Calculated properties

transition-state theory on rev-vdW-DF2//r²SCAN+rVV10 gives the reaction C6H9* + H2 → BuCCH + H* at a full inhibitor layer of 1-hexyne (bound by BuCCH → C6H9* + ½ H2; 5.4 per nm²) on bare W(110) (1.48 nm² cell, gas at 10 Pa) (remark: r2SCAN+rVV10 missed its lab check on layers' densities and losses; a barrierless path may exist; a higher saddle may lie on the way; a lower path may exist; the saddle may be that of another motion) an Arrhenius activation energy E_a with the adsorbed state as initial state, T = 250 °C of 0.43 eV, a decadic logarithm of the rate coefficient in s⁻¹ for reaction out of the adsorbed state at 250 °C of 7.5, a lg(k_rev/s⁻¹), T = 250 °C of -2.1 and a log10 of the reaction probability per impingement at T = 250 °C of -21.2. transition-state theory on HSE06-D3(BJ)//r²SCAN+rVV10 predicts that Mo(C6H6)2 adsorbed on model of the native oxide film on cobalt, wurtzite CoO(0001) with bridging OH at a surface density of 5.7 nm⁻² (A = 1.40 nm² per cell) (remark: not checked against measurements; a structure isn't fully relaxed) has an Arrhenius activation energy of molecular desorption at 250 °C of 0.67 eV, a log10(k_des/s⁻¹) for molecular desorption at 150 °C of 8.5, a log10(k_des/s⁻¹) for molecular desorption at 250 °C of 10.1, a log10(k_des/s⁻¹) for molecular desorption at 350 °C of 11.1 and a log10(k_des/s⁻¹) for molecular desorption at 450 °C of 11.8. r²SCAN+rVV10 predicts that the reaction [C6H6N]* + GaCl3 → Cl* + [C6H6N]GaCl2 at a full inhibitor layer of aniline (bound by aniline + OH* → C6H6N* + H2O; 4.2 per nm²) on amorphous HfO₂ surface with an OH density of 6.7 nm⁻² (A = 1.19 nm² per cell) (remark: not checked against measurements; one patch of a glass that a learned potential made) has an overall energy change of reaction from isolated reactants to isolated products of -0.15 eV. transition-state theory on r²SCAN+rVV10 gives dimethylbis(methylcyclopentadienyl)hafnium adsorbed on bare C54-TiSi2(001) (1.57 nm² cell) (remark: not checked against measurements; includes a rearrangement of the surface; the slab has a lower form) an Arrhenius activation energy of molecular desorption at 250 °C of 1.66 eV, a log10(A_des / s⁻¹) for molecular desorption at 250 °C of 18.3, a log10(k_des/s⁻¹) for molecular desorption at 150 °C of -1.6, a log10(k_des/s⁻¹) for molecular desorption at 250 °C of 2.2, a log10(k_des/s⁻¹) for molecular desorption at 350 °C of 4.8 and a log10(k_des/s⁻¹) for molecular desorption at 450 °C of 6.6. r²SCAN+rVV10 predicts that dicobalt hexacarbonyl tert-butylacetylene adsorbed on a full inhibitor layer of butanethiol (bound by BuSH → C4H9S* + ½ H2; 5.6 per nm²) on TiN (100), bare (A = 1.78 nm² per cell) (remark: its electronic state is in doubt; the reference layer relaxed to a lower form) has a shortest H(molecule)–H(inhibitor) distance of 2.24 Å, a Co height of the precursor above the pristine layer's top heavy atom of 3.8 Å and a net Bader charge on the adsorbed molecule of -0.02 e. transition-state theory on rev-vdW-DF2//r²SCAN+rVV10 predicts that the reaction MoO2Cl2 → MoOCl2* + O* at a full inhibitor layer of butanal (bound by butanal → C4H7O* + ½ H2; 3.8 per nm²) on clean Ru(0001) surface (lateral cell area 1.57 nm², under 10 Pa of gas) (remark: not checked against measurements; a higher saddle may lie on the way; an unconfirmed saddle; the inhibitors move aside, over an unknown barrier; the product can fall back, so it assumes a further step that takes 1 s; with estimated vibrations) has a log₁₀ of the net reaction rate per surface site (s⁻¹) at 250 °C, side reactions ignored of -3.1, a log₁₀ of the net reaction rate per surface site (s⁻¹) at 400 °C, side reactions ignored of -5.5 and a log₁₀ of the net reaction rate per surface site (s⁻¹) at 550 °C, side reactions ignored of -6.9. transition-state theory on rev-vdW-DF2//r²SCAN+rVV10 gives the reaction C3H9Si* + H2 → C3H10Si + H* at a full inhibitor layer of (diethylamino)trimethylsilane (bound by SiMe3(NEt2) → C4H10N* + SiC3H9*; 1.3 per nm²) on clean Mo(110) surface (lateral cell area 1.54 nm², under 10 Pa of gas) (remark: r2SCAN+rVV10 missed its lab check on layers' densities and losses; a barrierless path may exist; a lower path may exist; the saddle may be that of another motion) an Arrhenius activation energy E_a with the adsorbed state as initial state, T = 250 °C of 0.71 eV, a decadic logarithm of the rate coefficient in s⁻¹ for reaction out of the adsorbed state at 250 °C of 6.3 and a log10 of the reaction probability per impingement at T = 250 °C of -8.3. transition-state theory on optB88-vdW//r²SCAN+rVV10 gives the reaction MoO2(acac)* + H2 → MoHO2* + Hacac on amorphous TiO₂ at 4.1 OH·nm⁻² bearing the O-MoO₂(acac)* species left when MoO₂(acac)2 reacts with O-H* and gives off Hacac (lateral cell area 1.46 nm², under 10 Pa of gas) (remark: not checked against measurements; a higher saddle may lie on the way; one patch of a glass that a learned potential made; the precursor's own reaction is doubtful) an Arrhenius activation energy E_a with the adsorbed state as initial state, T = 250 °C of 1.58 eV, a decadic logarithm of the rate coefficient in s⁻¹ for reaction out of the adsorbed state at 250 °C of -3.5, a lg(k_rev/s⁻¹), T = 250 °C of 7.3 and a log10 of the reaction probability per impingement at T = 250 °C of -18.4. transition-state theory on ωB97M-V//r²SCAN+rVV10 gives HfCl4 adsorbed on a full inhibitor layer of butylphosphonic acid (bound by BuPO3H2 + OH* → PC4H10O3* + H2O; 1.4 per nm²), less one molecule per cell, on a-WO₃ with 4.1 OH/nm² (W native oxide model) (A = 1.46 nm² per cell) (remark: not checked against measurements; one patch of a glass that a learned potential made; with estimated vibrations) an Arrhenius activation energy of molecular desorption at 250 °C of 1.22 eV, a log10(k_des/s⁻¹) for molecular desorption at 150 °C of 2.7, a log10(k_des/s⁻¹) for molecular desorption at 250 °C of 5.5 and a log10(k_des/s⁻¹) for molecular desorption at 350 °C of 7.4. r²SCAN+rVV10 predicts that TiI4 adsorbed on a full inhibitor layer of (dimethylamino)trimethylsilane (bound by SiMe3(NMe2) + H* → SiC3H9* + C2H7N; 2.8 per nm²) on amorphous SiO₂ surface with an OH density of 4.1 nm⁻² (A = 1.45 nm² per cell) (remark: not checked against measurements; one patch of a glass that a learned potential made; the slab has a lower form) has a molecular adsorption energy, E(surface + molecule) − E(surface) − E(molecule) of -0.47 eV. transition-state theory on rev-vdW-DF2//r²SCAN+rVV10 gives the reaction Ru(acac)3 → C15H20O6Ru* + H* (by C-H scission; Ru(acac)3 = tris(acetylacetonato)ruthenium) on clean Cu(111) surface (lateral cell area 1.48 nm², under 10 Pa of gas) (remark: this method missed its lab check on sticking probabilities; a lower, reacted state exists; assumes that the H is carried off; with estimated vibrations) a log₁₀ of the net reaction rate per surface site (s⁻¹) at 150 °C, side reactions ignored of -7.5, a log₁₀ of the net reaction rate per surface site (s⁻¹) at 250 °C, side reactions ignored of -6.9, a log₁₀ of the net reaction rate per surface site (s⁻¹) at 350 °C, side reactions ignored of -6.5 and a log₁₀ of the net reaction rate per surface site (s⁻¹) at 450 °C, side reactions ignored of -6.2. transition-state theory on optB88-vdW//r²SCAN+rVV10 gives the reaction Mo(cht)(CO)2* + H2 → MoH(CO)2(cht·H)* on β-Si3N4(0001) with 6.0 OH and 6.0 NH per nm², carrying the product of Mo(cht)(CO)3 → Mo(cht)(CO)2* + CO (lateral cell area 1.50 nm², under 10 Pa of gas) (remark: not checked against measurements; an approximate top, which may be no true saddle; the precursor's own reaction is doubtful; the slab has a lower form; with estimated vibrations) a decadic logarithm of the rate coefficient in s⁻¹ for reaction out of the adsorbed state at 250 °C of -2.3.